Calculated properties

[GGA-PBEsol] (112̄0) Nb₂CN surface in P6₃/mmc, thickness t = 4.7 Å: γ_surf = 2.8 J m-2
[HSEsol] (010) In₂Al₂PSb₃ surface in Cm, thickness t = 8.7 Å (remark: doubtful: it includes the strain energy of another functional's geometry): γ_surf = 0.6 J m-2
[LDA] (110) CoPt₃ surface in P4/mmm, thickness t = 5.8 Å (remark: doubtful: it includes the strain energy of another functional's geometry): γ_surf = 2.9 J m-2
[r²SCAN] (100) Pt₇Ni₄ surface in P1̄, thickness t = 13.6 Å (remark: doubtful): γ_surf = 1.9 J m-2
[r²SCAN] (110) Ir₃Co₄Pt surface in P4mm, thickness t = 3.7 Å: γ_surf = 2.5 J m-2
[HSE12s+SOC] CaAl2Si2-type BaMg2As2 in P-3m1, (11-20) surface, 6.7 Å film (remark: doubtful: it includes the strain energy of another functional's geometry): γ_surf = 0.7 J m-2
[GGA-PBEsol] (101̄0) LaPdGa surface in P6̄2m, thickness t = 6.2 Å: γ_surf = 1.2 J m-2
[r²SCAN] (100) La₅P₄Sb surface in C2/m, thickness t = 18.6 Å: γ_surf = 1.4 J m-2
[LDA] TiNi2Al in Fm-3m, (110) surface, 8.2 Å film (remark: doubtful: it includes the strain energy of another functional's geometry): γ_surf = 2.2 J m-2
[TM] (110) IrRhZnSn surface in F4̄3m, thickness t = 4.4 Å (remark: doubtful: it includes the strain energy of another functional's geometry): γ_surf = 1.8 J m-2
[PET-OMat-S (machine-learned potential)] (100) Ruddlesden-Popper barium orthostannate surface, thickness t = 10.4 Å: γ_surf = 0.8 J m-2
[vdW-DF-cx] (001) In₂HfCl₂Br₄ surface in C2/m, thickness t = 6.0 Å (remark: doubtful: it includes the strain energy of another functional's geometry): γ_surf = 0.1 J m-2
[BEEF-vdW] (101̄0) Nb₂CuZn₃ surface in P6₃/mmc, thickness t = 13.0 Å (remark: doubtful: it includes the strain energy of another functional's geometry): γ_surf = 1.8 J m-2
[HSE06] (100) CoIn₂ surface in Fddd, thickness t = 6.4 Å (remark: doubtful: it includes the strain energy of another functional's geometry): γ_surf = -0.1 J m-2
[HSE06] (110) Zr₂TiNbN₄ surface in P4mm, thickness t = 6.7 Å (remark: doubtful: it includes the strain energy of another functional's geometry): γ_surf = 1.4 J m-2
[LDA] (001) ZrBi surface in P4/nmm, thickness t = 6.3 Å (remark: doubtful: it includes the strain energy of another functional's geometry): γ_surf = 0.4 J m-2
[HSE06] (101̄1) Rh₄Cu surface in R3̄m, thickness t = 4.6 Å (remark: doubtful: it includes the strain energy of another functional's geometry): γ_surf = 2.3 J m-2
[HSE06] (100) TiCo surface in Pnma, thickness t = 7.8 Å (remark: doubtful: it includes the strain energy of another functional's geometry): γ_surf = 2.5 J m-2
[EAM (force field)] FePt2 in P-62m, (10-10) surface, 19.1 Å film: γ_surf = 2.4 J m-2
[r²SCAN] (010) AuAgBiSe₃ surface in P2₁/m, thickness t = 6.1 Å (remark: doubtful: it includes the strain energy of another functional's geometry): γ_surf = 0.3 J m-2
[BLYP] SrCaAuAl in Amm2, (010) surface, 4.4 Å film (remark: doubtful: it includes the strain energy of another functional's geometry): γ_surf = 0.5 J m-2
[vdW-DF-C09] (110) Ti₄IrAu surface in P4/mmm, thickness t = 8.6 Å (remark: doubtful: it includes the strain energy of another functional's geometry): γ_surf = 2.6 J m-2
[HSE06] (100) BeAg₂SnS₄ surface in I4̄2m, thickness t = 7.9 Å: γ_surf = 0.7 J m-2
[LDA (VWN)] RuIrO4 in Cmmm, (010) surface, 6.3 Å film (remark: doubtful: it includes the strain energy of another functional's geometry): γ_surf = 1.7 J m-2